Simulation summary

Compound; Case; Functional; Remark; Result
Ta-substituted β-Ga2O3 (C2/m, Ta on Ga sites, Ta/(Ta+Ga) = 8.33 at.%, 3.2×10²¹ cm⁻³); neutral charge state, periodic dopant images, 6 O nearest neighbours, cell held at the pristine r2SCAN lattice, point symmetry m (Cs); DFT (r2SCAN); not checked against measurements; "mean linear eigenstrain of the cell 1.243 %; εa, dopant-induced strain along a with the cell relaxed 0.957 %; linear strain along b after variable-cell relaxation 1.813 %; strain along a×b on full cell relaxation 0.961 %; ratio of linear lattice strain to dopant concentration, ε/N 3.92 Å3; computed lattice-strain component of ΔEg upon doping -0.293 eV"
anatase TiO2:Ta (I41/amd) with Ta_Ti on 3.12% of Ti sites, 9.1×10²⁰ cm⁻³; neutral dopants on a regular lattice, r2SCAN cell of the dopant-free crystal; DFT (r2SCAN); not checked against measurements; "mean linear eigenstrain of the cell 0.144 %; strain along the c axis if the cell were allowed to relax -0.073 %; strain normal to the c axis if the cell were allowed to relax 0.253 %; ratio of linear lattice strain to dopant concentration, ε/N 1.58 Å3; computed lattice-strain component of ΔEg upon doping -0.018 eV"